1. Cr<sub>5</sub>Te<sub>8</sub> (P-3m1, trigonal), +1% biaxial strain parallel to (0001): DFT-PBE out-of-plane strain ε<sub>⊥</sub> for the (0001) orientation -1.080 %
2. LaAlGe (P-6m2), on the lattice of LaGaGe: PBEsol+SOC average electron speed at the Fermi level 3.656 10⁵ m/s
3. Hg2O (Pn-3m), at 1.5 GPa: DFT-r2SCAN unit-cell edge length a 5.144 angstrom, mass density 10.18 g/cm3, nearest-neighbor distance averaged over all atoms 2.228 angstrom, shortest bond length from Hg to its first coordination sphere 2.228 angstrom, distance from mercury to the furthest atom in its first coordination sphere 2.228 angstrom, (V − V<sub>0</sub>)/V<sub>0</sub> -2.723 %
4. W2Re2S5Se3 (P3m1): vdW-DF-cx magnetization M 0.03 μ_B/atom
5. wurtzite ZnSe, +1.5% biaxial strain parallel to (0001): GW (G0W0 from PBE) calculated minimum direct band gap 2.335 eV; vs experiment: unstrained ZnSe (wurtzite, P63mc): band gap 2.8 eV
6. TiMo<sub>3</sub>S<sub>8</sub> (P-6m2, hexagonal): rVV10 C<sub>44</sub> 10.49 GPa
7. TiSiO<sub>4</sub> (F-43m, cubic): DFT-PBE frequency of the lowest Γ-point optical mode (negative values denote imaginary frequencies) 23.00 cm⁻¹, average high-frequency dielectric constant 2.600, polarization-averaged long-wavelength refractive index 1.612, birefringence (n<sub>e</sub> − n<sub>o</sub>) 0.000
8. Ga<sub>2</sub>AsN<sub>3</sub> (R3, rhombohedral): DFT-r2SCAN cell volume per atom 12.6 Å³/atom